Computed values

Within transition-state theory on ωB97M-V//r²SCAN+rVV10, the reaction O-H* + Ru(C6H6)(chd) → O-Ru(C6H6)(chd·H)* (Ru(C6H6)(chd) = (benzene)(1,3-cyclohexadiene)ruthenium) on amorphous SiO2 with 4.1 OH per nm² (1.45 nm² cell, gas at 10 Pa) (remark: r2SCAN+rVV10 missed its lab check on sticking probabilities; a lower path may exist; one patch of a glass that a learned potential made; the product can fall back, so it assumes a further step that takes 1 s; the slab has a lower form) is found to have a log10 of the net rate per site in s⁻¹ at 150 °C, ignoring competing reactions of 1.1, a log10 of the net rate per site in s⁻¹ at 250 °C, ignoring competing reactions of -2.0, a log10 of the net rate per site in s⁻¹ at 350 °C, ignoring competing reactions of -4.2 and a log10 of the net rate per site in s⁻¹ at 450 °C, ignoring competing reactions of -5.7.

Within DFT-r2SCAN, an H atom (of a hydroxyl; nearest O at 0.997 and 1.76 Å; its O has Ga at 1.86 Å (which has 4 O), Ga at 1.93 Å (4 O)) at interstitial H (charge +1; as a hydroxyl; nearest metals Ga at 2.4 Å, Ga at 2.5 Å, Zn at 2.9 Å, Zn at 3.1 Å and Ga at 3.2 Å) in amorphous InGaZnO4 of low density (5.24 g/cm³) (remark: such values missed their lab check, which had only other elements; a learned potential made the glass) is found to have an electric quadrupole coupling constant C_Q of the ²H nucleus of 0.202 MHz and an electric-field-gradient (EFG) asymmetry η of 0.13.